Computed values

wurtzite ZnO in P63mc, Li on Zn's site next to Na on Zn's site, charge -1, spin 1/2, about C1 symmetry, nucleus: Zn with 4 O at 1.95 to 1.99 Å, 1.99 Å from the atom with the most spin
functional: PBEsol on HSE06 geometries
remark: the isotropic part lacks core polarization
isotropic hyperfine coupling constant of ⁶⁷Zn: -14.0 MHz
Zn-67 anisotropic HFCC A_dip (A∥ = A_iso + 2A_dip): -2.19 MHz

cubic indium oxide, Zn replacing In next to Zn replacing In, charge -1, spin 1/2, on the In site with 6 O at a mean 2.18 Å and the In site with 6 O at a mean 2.19 Å, about C1 symmetry, nucleus: Zn with 6 O at 2.07 to 2.25 Å, part of the defect, 2.07 Å from the atom with the most spin
functional: PBEsol on HSE06 geometries
remark: this charge is never the stable one; the isotropic part lacks core polarization
isotropic hyperfine coupling constant of ⁶⁷Zn: -25.5 MHz
Zn-67 anisotropic HFCC A_dip (A∥ = A_iso + 2A_dip): 4.78 MHz